compound & functional & equilibrium interfacial distance d_0 [Å] \\
\hline
Na(110)/antifluorite-type Na2O(111) stack & r2SCAN+rVV10 & 2.57 \\